Crystal & Space group & experiment & Method & Elastic constant C$_{44}$ [GPa] & ν$_{VRH}$ & Polycrystalline longitudinal elastic wave velocity v$_l$ [km s⁻¹] & S-wave velocity of the polycrystalline material [km s⁻¹] & Elastic Debye temperature θ$_D$ [K] \\
\hline
magnesium zinc zirconium oxide MgZnZr$_2$O$_6$ & No. 146 & - & MACE-MPA-0 (machine-learned potential) & 62.30 & 0.293 & 6.709 & 3.631 & 525.7 \\
rock-salt TiN & Fm-3m & C44 163 GPa (cubic), Poisson's ratio 0.25, longitudinal speed of sound 9.4 km/s (Brillouin scattering), transverse speed of sound 5.72 km/s (Brillouin scattering), Debye temperature 650 K & WC & 170.6 & 0.229 & 10.18 & 6.034 & 943.1 \\
copper zinc oxide CuZnO$_2$ & No. 156 & - & SevenNet-0 (machine-learned potential) & 21.27 & 0.409 & 5.325 & 2.086 & 307.1 \\
HfZrTi4N6 & P3m1 & - & PET-OMat-S (machine-learned potential) & 167.1 & 0.259 & 7.872 & 4.488 & 680.2 \\